DFT results

We ran AM05 on Al3CuCo2 (P4/mmm, #123) (biaxial ε∥ = -0.75%, (100) plane) and found that its density of states N(E) averaged over approximately EF ± 0.2 eV is 0.421 states/eV per atom, its E(ε) − E(0) is 1.200 meV/atom and its average in-plane stress (tensile positive) is -2.138 GPa.

We ran LAK on Mo4Ti (I4/m, #87) and found that its density of states N(E) averaged over approximately EF ± 0.2 eV is 0.597 states/eV per atom.

When Ni5Ru (Amm2, #38) (biaxial ε∥ = +3.6%, (010) plane) is calculated with LDA, the density of states N(E) averaged over approximately EF ± 0.2 eV is 1.822 states/eV per atom, the spin polarisation in the vicinity of the Fermi level is -48.78 % and the highest spin moment of any atom is 0.728 μB.

When Zr4MgN5 (Immm, #71) ((001) biaxial strain, ε∥ = +3%, ε⊥ = 0) is calculated with r²SCAN+SOC, the density of states N(E) averaged over approximately EF ± 0.2 eV is 0.259 states/eV per atom, the E(ε) − E(0) is 36.73 meV/atom and the average in-plane stress (tensile positive) is 15.57 GPa.

We ran r2SCAN on Ga2Co2Ge (P-3m1, #164) and found that its density of states N(E) averaged over approximately EF ± 0.2 eV is 0.632 states/eV per atom.

We ran LAK on Ti4N3 (I4/mmm, #139) and found that its density of states N(E) averaged over approximately EF ± 0.2 eV is 0.536 states/eV per atom.

We ran r²SCAN+SOC on TiSb3P (Pm, #6) (+3% axial strain along [010] at fixed cross-section) and found that its density of states N(E) averaged over approximately EF ± 0.2 eV is 0.631 states/eV per atom.

When Pd3ScCd2 (P4/mmm, #123) is calculated with vdW-DF-C09, the density of states N(E) averaged over approximately EF ± 0.2 eV is 0.372 states/eV per atom.

We ran SOGGA on Cu4Pt5Mo (P4/mmm, #123) (biaxial ε∥ = +2%, (001) plane) and found that its density of states N(E) averaged over approximately EF ± 0.2 eV is 0.815 states/eV per atom.

We ran PBEsol on Pd2B (Pnnm, #58) (under 4 GPa) and found that its density of states N(E) averaged over approximately EF ± 0.2 eV is 0.267 states/eV per atom.

We ran PBEsol on OsBaN3 (Pmc21, #26) (at the lattice parameters of BaFeN3) and found that its density of states N(E) averaged over approximately EF ± 0.2 eV is 0.333 states/eV per atom.

When PtEuAs2 (Cmcm, #63) is calculated with PBEsol, the density of states N(E) averaged over approximately EF ± 0.2 eV is 0.940 states/eV per atom, the spin polarisation in the vicinity of the Fermi level is 66.81 % and the highest spin moment of any atom is 6.514 μB.